{"compound": "orthorhombic LaSr2Si4", "space_group": "Immm, No. 71", "method": "r²SCAN", "mean Bader charge on strontium atoms [e]": 1.24, "mean Bader charge on lanthanum atoms [e]": 1.37, "mean Bader charge on silicon atoms [e]": -0.96}
{"compound": "tetragonal Fe2Ti3", "space_group": "P4/mmm, No. 123", "method": "r²SCAN", "mean Bader charge on titanium atoms [e]": 0.92, "mean Bader charge on iron atoms [e]": -1.38}
{"compound": "monoclinic Ga3Pt2Sc2Si", "space_group": "Cm, No. 8", "method": "r²SCAN", "mean Bader charge on scandium atoms [e]": 1.60, "mean Bader charge on platinum atoms [e]": -1.79, "mean Bader charge on gallium atoms [e]": 0.06, "mean Bader charge on silicon atoms [e]": 0.20}
{"compound": "Y3RhAg", "space_group": "C2/m", "method": "r²SCAN", "mean Bader charge on yttrium atoms [e]": 1.38, "mean Bader charge on rhodium atoms [e]": -2.41, "mean Bader charge on silver atoms [e]": -1.74}
{"compound": "monoclinic Zn2RuY", "space_group": "P21/m, No. 11", "method": "r²SCAN", "mean Bader charge on yttrium atoms [e]": 1.60, "mean Bader charge on ruthenium atoms [e]": -1.14, "mean Bader charge on zinc atoms [e]": -0.23}
{"compound": "Pt3Zn", "space_group": "C2/m", "method": "r²SCAN", "mean Bader charge on platinum atoms [e]": -0.24, "mean Bader charge on zinc atoms [e]": 0.72}
{"compound": "triclinic Li2Rb2GeO4", "space_group": "P-1, No. 2", "method": "r²SCAN", "mean Bader charge on rubidium atoms [e]": 0.84, "mean Bader charge on lithium atoms [e]": 0.89, "mean Bader charge on germanium atoms [e]": 2.34, "mean Bader charge on oxygen atoms [e]": -1.45}
{"compound": "La6CoRhPt2", "space_group": "R3", "method": "r²SCAN", "mean Bader charge on lanthanum atoms [e]": 1.15, "mean Bader charge on cobalt atoms [e]": -1.51, "mean Bader charge on rhodium atoms [e]": -1.69, "mean Bader charge on platinum atoms [e]": -1.85}
{"compound": "tetragonal MnLaSbO", "space_group": "P4/nmm, No. 129", "method": "r²SCAN", "mean Bader charge on lanthanum atoms [e]": 2.01, "mean Bader charge on manganese atoms [e]": 0.64, "mean Bader charge on antimony atoms [e]": -1.28, "mean Bader charge on oxygen atoms [e]": -1.36}
{"compound": "orthorhombic InCaCsO3", "space_group": "Cmcm, No. 63", "method": "r²SCAN", "mean Bader charge on cesium atoms [e]": 0.79, "mean Bader charge on calcium atoms [e]": 1.56, "mean Bader charge on indium atoms [e]": 1.82, "mean Bader charge on oxygen atoms [e]": -1.39}
{"compound": "tetragonal GaRh4Sr2As3", "space_group": "P-4m2, No. 115", "method": "r²SCAN", "mean Bader charge on strontium atoms [e]": 1.39, "mean Bader charge on rhodium atoms [e]": -0.54, "mean Bader charge on gallium atoms [e]": 0.40, "mean Bader charge on arsenic atoms [e]": -0.33}
{"compound": "cubic Bi3Ti4", "space_group": "I-43d, No. 220", "method": "r²SCAN", "mean Bader charge on titanium atoms [e]": 1.07, "mean Bader charge on bismuth atoms [e]": -1.42}
{"compound": "rhombohedral SnBi2SrO6", "space_group": "R3, No. 146", "method": "r²SCAN", "mean Bader charge on strontium atoms [e]": 1.61, "mean Bader charge on bismuth atoms [e]": 1.89, "mean Bader charge on tin atoms [e]": 2.50, "mean Bader charge on oxygen atoms [e]": -1.31}
{"compound": "rhombohedral Pt3IrBa8", "space_group": "R-3m, No. 166", "method": "r2SCAN+rVV10", "mean Bader charge on barium atoms [e]": 0.88, "mean Bader charge on iridium atoms [e]": -1.95, "mean Bader charge on platinum atoms [e]": -1.70}
{"compound": "KAsClF3", "space_group": "P-1", "method": "r²SCAN", "mean Bader charge on potassium atoms [e]": 0.90, "mean Bader charge on arsenic atoms [e]": 1.97, "mean Bader charge on chlorine atoms [e]": -0.72, "mean Bader charge on fluorine atoms [e]": -0.72}
{"compound": "tetragonal MgCa3Sr12", "space_group": "P4/mmm, No. 123", "method": "r²SCAN", "mean Bader charge on strontium atoms [e]": 0.50, "mean Bader charge on calcium atoms [e]": -1.34, "mean Bader charge on magnesium atoms [e]": -2.02}
{"compound": "tetragonal Pt2RhNi", "space_group": "I4/mmm, No. 139", "method": "r²SCAN", "mean Bader charge on nickel atoms [e]": 0.43, "mean Bader charge on rhodium atoms [e]": 0.15, "mean Bader charge on platinum atoms [e]": -0.29}
{"compound": "RbNiCl3", "space_group": "P63/mmc", "method": "r2SCAN+U", "mean Bader charge on rubidium atoms [e]": 0.89, "mean Bader charge on nickel atoms [e]": 1.16, "mean Bader charge on chlorine atoms [e]": -0.69}
{"compound": "triclinic Mn2Cu5O10", "space_group": "P-1, No. 2", "method": "r2SCAN+U", "mean Bader charge on copper atoms [e]": 1.22, "mean Bader charge on manganese atoms [e]": 1.98, "mean Bader charge on oxygen atoms [e]": -1.01}
{"compound": "orthorhombic Al3Au5La2", "space_group": "Ibam, No. 72", "method": "r²SCAN", "mean Bader charge on lanthanum atoms [e]": 1.67, "mean Bader charge on gold atoms [e]": -1.66, "mean Bader charge on aluminum atoms [e]": 1.65}
{"compound": "orthorhombic Ir3La2Si5", "space_group": "Ibam, No. 72", "method": "r²SCAN", "mean Bader charge on lanthanum atoms [e]": 1.56, "mean Bader charge on iridium atoms [e]": -1.68, "mean Bader charge on silicon atoms [e]": 0.38}
{"compound": "hexagonal Ti4AlC2Bi", "space_group": "P-6m2, No. 187", "method": "r²SCAN", "mean Bader charge on titanium atoms [e]": 1.46, "mean Bader charge on aluminum atoms [e]": -0.81, "mean Bader charge on carbon atoms [e]": -2.12, "mean Bader charge on bismuth atoms [e]": -0.78}
{"compound": "orthorhombic InCu2Y", "space_group": "Pmma, No. 51", "method": "r²SCAN", "mean Bader charge on yttrium atoms [e]": 1.60, "mean Bader charge on copper atoms [e]": -0.45, "mean Bader charge on indium atoms [e]": -0.69}
{"compound": "triclinic BiC3N3H6S6", "space_group": "P-1, No. 2", "method": "r2SCAN+rVV10", "mean Bader charge on bismuth atoms [e]": 1.44, "mean Bader charge on carbon atoms [e]": 0.20, "mean Bader charge on nitrogen atoms [e]": -1.28, "mean Bader charge on hydrogen atoms [e]": 0.46, "mean Bader charge on sulfur atoms [e]": -0.16}
{"compound": "triclinic ZnAg2CaF8", "space_group": "P-1, No. 2", "method": "r²SCAN", "mean Bader charge on silver atoms [e]": 1.28, "mean Bader charge on calcium atoms [e]": 1.70, "mean Bader charge on zinc atoms [e]": 1.55, "mean Bader charge on fluorine atoms [e]": -0.72}
{"compound": "trigonal TiHfN", "space_group": "P3m1, No. 156", "method": "r²SCAN", "mean Bader charge on hafnium atoms [e]": 0.89, "mean Bader charge on titanium atoms [e]": 1.15, "mean Bader charge on nitrogen atoms [e]": -1.93}
{"compound": "orthorhombic Al5Pd6Zr", "space_group": "Cmmm, No. 65", "method": "r²SCAN", "mean Bader charge on zirconium atoms [e]": 1.71, "mean Bader charge on palladium atoms [e]": -1.64, "mean Bader charge on aluminum atoms [e]": 1.63}
{"compound": "HgSn2Bi2", "space_group": "P4/mbm", "method": "r2SCAN+rVV10", "mean Bader charge on mercury atoms [e]": -0.19, "mean Bader charge on tin atoms [e]": 0.19, "mean Bader charge on bismuth atoms [e]": -0.09}
{"compound": "tetragonal SnAl4Ni15", "space_group": "P4/mmm, No. 123", "method": "r²SCAN", "mean Bader charge on nickel atoms [e]": -0.58, "mean Bader charge on aluminum atoms [e]": 2.03, "mean Bader charge on tin atoms [e]": 0.60}
{"compound": "MgFeTiO4", "space_group": "P41", "method": "r2SCAN+U", "mean Bader charge on magnesium atoms [e]": 1.75, "mean Bader charge on iron atoms [e]": 1.46, "mean Bader charge on titanium atoms [e]": 2.37, "mean Bader charge on oxygen atoms [e]": -1.40}
{"compound": "tetragonal EuCsI2Cl", "space_group": "P4/mbm, No. 127", "method": "r2SCAN+rVV10", "mean Bader charge on cesium atoms [e]": 0.87, "mean Bader charge on europium atoms [e]": 1.50, "mean Bader charge on iodine atoms [e]": -0.77, "mean Bader charge on chlorine atoms [e]": -0.83}
{"compound": "PdV2Te6", "space_group": "C2/m", "method": "r2SCAN+rVV10", "mean Bader charge on palladium atoms [e]": -0.16, "mean Bader charge on vanadium atoms [e]": 1.11, "mean Bader charge on tellurium atoms [e]": -0.34}